Calculated properties

r²SCAN gives Cs₄(HSeO₄)(HSO₄)₃ [P1, no. 1] an occupation n_3p per S atom of 1.3, a mean energy of the filled sulfur 3p states measured from the valence band edge of -5.89 eV, an occupation n_2p per O atom of 4.9 and a mean energy of the filled oxygen 2p states measured from the valence band edge of -2.64 eV.
r²SCAN predicts that HoScO₃ [Pnma, no. 62] has a ΔEf of -3.89 eV atom⁻¹.
r2SCAN+U predicts that Na2CeYO4 [P2/m] has an occupation n_5d per Ce atom of 1.3, a mean energy of the filled cerium 5d states measured from the valence band edge of -4.86 eV, an occupation n_4f per Ce atom of 1.2, a mean energy of the filled cerium 4f states measured from the valence band edge of -0.50 eV, an occupation n_4d per Y atom of 1.2 and a mean energy of the filled yttrium 4d states measured from the valence band edge of -4.76 eV.
r²SCAN predicts that PbMgTeO₆ [P3̄1c, no. 163] has an electron mass m* in the basal (ab) plane of 0.25 m_0 and an electron effective mass along c of 0.20 m_0.